Sr(111) on WB(110) (α-MoB structure)
functional: r2SCAN+rVV10
work of separation: 2.12 J/m²
work of adhesion (at most twice the metal's surface energy): 0.86 J/m²
contact angle: 0 degrees
spacing: 2.27 Å

orthorhombic Sr3As4 (110)/rhombohedral CuGaO2 (01-12) stack
functional: r2SCAN+rVV10
work of separation: 0.81 J/m²
shortest distance across: 2.51 Å
interface dipole: -0.60 eV

cubic NiSi2 (111)/hexagonal Si3N4 (0001) stack
functional: r2SCAN+rVV10
remark: this method failed a lab check: work of separation
work of separation: 3.01 J/m²

monoclinic As2Te3 (100)/tetragonal PbTiO3 (100) stack
functional: r2SCAN+rVV10
work of separation: 0.29 J/m²
shortest distance across: 2.92 Å
interface dipole: -0.35 eV

cubic ScF3 (100)/cubic SrTiO3 (100) stack
functional: r2SCAN+rVV10
work of separation: 1.60 J/m²
shortest distance across: 2.22 Å
interface dipole: 2.93 eV

tetragonal Pt2Si (112)/cubic SrO (100) stack
functional: r2SCAN+rVV10
remark: this method failed a lab check: work of separation
work of separation: 0.94 J/m²

film of Ag (001) on TaN-terminated Ta2N (10−11) (ε-Fe2N structure)
functional: r2SCAN+rVV10
work of separation: 1.94 J/m²
work of adhesion (at most twice the metal's surface energy): 1.94 J/m²
contact angle: 60 degrees
spacing: 2.11 Å

cubic Ta (100)/cubic ScS (100) stack
functional: r2SCAN+rVV10
work of separation: 2.04 J/m²
shortest distance across: 2.49 Å
contact potential: 1.12 eV